| crystal | symmetry | theory | result |
|---|---|---|---|
| Zn₂MgSrGe₂ | P3̄m1 | r2SCAN | nearest neighbours (Zn–Ge) 2.49 Å; nearest neighbours (Mg–Zn) 2.88 Å; nearest neighbours (Sr–Ge) 3.25 Å |
| Fe₄BaSb₂O₁₂ | I4/m | r2SCAN+U | nearest neighbours (Fe–O) 1.95 Å; nearest neighbours (Sb–O) 1.95 Å; nearest neighbours (Ba–O) 2.78 Å |
| Zn₂Co₄Mn | Cmmm | r2SCAN | nearest neighbours (Co–Co) 2.37 Å; nearest neighbours (Mn–Co) 2.52 Å; nearest neighbours (Co–Zn) 2.54 Å |
| Cu₃YAs₂ | P3̄m1 | r2SCAN | nearest neighbours (Cu–As) 2.46 Å; nearest neighbours (Cu–Cu) 2.55 Å; nearest neighbours (Y–As) 2.91 Å |
| AlMn₂V₆ | C2/m | r2SCAN | nearest neighbours (V–Mn) 2.53 Å; nearest neighbours (V–V) 2.54 Å; nearest neighbours (Mn–Al) 2.63 Å |
| CaTiPt2Ga2 | P-3m1 | r2SCAN | nearest neighbours (Pt–Ga) 2.50 Å; nearest neighbours (Ti–Pt) 2.82 Å; nearest neighbours (Ca–Ga) 3.22 Å |
| Zn₁₃La | Fm3̄c | r2SCAN | nearest neighbours (Zn–Zn) 2.52 Å; nearest neighbours (La–Zn) 3.50 Å |
| Nb₅Ta₇ | Immm | r2SCAN | nearest neighbours (Ta–Nb) 2.84 Å; nearest neighbours (Ta–Ta) 2.87 Å |
| Y2RhCu3Ge4 | P-4m2 | r2SCAN | nearest neighbours (Cu–Ge) 2.35 Å; nearest neighbours (Rh–Ge) 2.45 Å; nearest neighbours (Y–Cu) 3.14 Å |
| SnHgK₂Te₂Se₂ | Fmm2 | r2SCAN+rVV10 | nearest neighbours (Sn–Se) 2.56 Å; nearest neighbours (Hg–Se) 2.76 Å; nearest neighbours (Sn–Te) 2.78 Å; nearest neighbours (K–Se) 3.49 Å |
| HfCeSr₂O₆ | P2₁/c | r2SCAN | nearest neighbours (Hf–O) 2.09 Å; nearest neighbours (Ce–O) 2.25 Å; nearest neighbours (Sr–O) 2.51 Å |
| Al₂Zn₂Cu₅ | C2/m | r2SCAN | nearest neighbours (Cu–Al) 2.53 Å; nearest neighbours (Cu–Cu) 2.53 Å; nearest neighbours (Cu–Zn) 2.54 Å |
| KLi2AcAs2 | P-3m1 | r2SCAN+rVV10 | nearest neighbours (Li–As) 2.63 Å; nearest neighbours (Ac–As) 3.23 Å; nearest neighbours (K–Li) 3.31 Å |
| Zr₂Te₃ | C2/m | r2SCAN+rVV10 | nearest neighbours (Zr–Te) 2.87 Å |
| Zn₉Ni₂Sr₃ | Immm | r2SCAN | nearest neighbours (Ni–Zn) 2.48 Å; nearest neighbours (Zn–Zn) 2.53 Å; nearest neighbours (Sr–Ni) 3.20 Å; nearest neighbours (Sr–Zn) 3.21 Å |
| ZnPd₂Ba | R3̄m | r2SCAN | nearest neighbours (Pd–Zn) 2.61 Å; nearest neighbours (Ba–Pd) 3.21 Å |
| MgZrAg2 | P4/mmm | r2SCAN | nearest neighbours (Mg–Ag) 2.85 Å; nearest neighbours (Zr–Ag) 3.01 Å |
| ScHfRh | P4/nmm | r2SCAN | nearest neighbours (Sc–Rh) 2.80 Å; nearest neighbours (Hf–Rh) 2.81 Å |
| SnTi₂ScN | P4/mmm | r2SCAN | nearest neighbours (Ti–N) 2.09 Å; nearest neighbours (Sc–N) 2.26 Å; nearest neighbours (Sc–Sn) 2.95 Å |
| NbOF3 | P42/mnm | r2SCAN+rVV10 | nearest neighbours (Nb–F) 1.84 Å; nearest neighbours (Nb–O) 1.91 Å |
| CsYbInSe3 | Cmcm | r2SCAN+rVV10 | nearest neighbours (In–Se) 2.56 Å; nearest neighbours (Yb–Se) 2.95 Å; nearest neighbours (Cs–Se) 3.64 Å |
| Ti3Pd12Zn | P4/mmm | r2SCAN | nearest neighbours (Ti–Pd) 2.66 Å; nearest neighbours (Pd–Pd) 2.74 Å; nearest neighbours (Pd–Zn) 2.75 Å |
| CuPt₂Ir | Cmmm | r2SCAN | nearest neighbours (Ir–Cu) 2.71 Å; nearest neighbours (Pt–Pt) 2.71 Å |
| Pb₂LiRbI₆ | R3 | r2SCAN+rVV10 | nearest neighbours (Li–I) 3.00 Å; nearest neighbours (Pb–I) 3.15 Å; nearest neighbours (Rb–I) 3.49 Å |